| Crystal | Functional | Dipole moment [D] |
|---|---|---|
| gaseous Si(OH)3(CH2CH3) | ωB97X-D3(BJ) | 1.43 |